Mn3Fe2RuAs3 (Amm2) | DFT (PBE) | volume: 13.6 Å³/atom
CuPN2 (Pna2_1) | r2SCAN meta-GGA | formation energy: -0.24 eV/atom
α-P4S4 (C2/c) | r²SCAN+D4 | calculated least direct gap: 2.29 eV
PbF4 (I4/mmm) | AFQMC on cohesion (with the RPA's size correction) | cohesive energy by AFQMC: 3.37 eV per atom | share of the cohesive energy that comes from correlation: 45 % [measured: cohesive energy = 3.02 eV per atom (heats of formation)]
MgNi2ZnSb2 (I-42d) | r2SCAN meta-GGA | magnetic moment: 0.00 μB/atom
Cr2CCl2 (P-3m1), transition: Néel | PBE force theorem, Monte Carlo | Néel temperature by the force theorem: 1090 K
SnBr2 (Pnnm) | r²SCAN+rVV10 | magnetic moment: 0.00 μB/atom
CsHfO2F (Pmma) | HSE06 hybrid DFT | calculated band gap: 5.23 eV
CsMnCl4 (R-3) | r²SCAN+U+rVV10 | density: 3.17 g/cm³ | energy above competing phases: 36 meV/atom
NaCu3Te2 (R-3m) | r2SCAN meta-GGA | magnetic moment: 0.00 μB/atom
CdCr2O5 (C2/c) | DFT (PBE) | formation energy: -1.65 eV/atom
1T-PtS2 | r²SCAN+rVV10 | density: 7.68 g/cm³ | cohesive energy: 4.54 eV/atom [measured: density = 7.66 g/cm³ (hexagonal, powder), cohesive energy = 4.25 eV per atom (heats of formation)]
NbBr4 (Cmce) | r²SCAN+rVV10 | density: 4.83 g/cm³ | energy above competing phases: 30 meV/atom | cohesive energy: 3.57 eV/atom [measured: NbBr4 (orthorhombic): density = 4.77 g/cm³ (X-ray density)]
Tl2TiBr6 (P2_1/c) | r²SCAN+rVV10 | energy to give off solid Br: 1.36 eV per atom | mass that the first step gives off as Br: 8.5 %
BaRuH8 (I-4m2) | r2SCAN meta-GGA | Bader charge of H: -0.26 e
BaIn2Te4 (I-42d) | r2SCAN meta-GGA | volume: 40.5 Å³/atom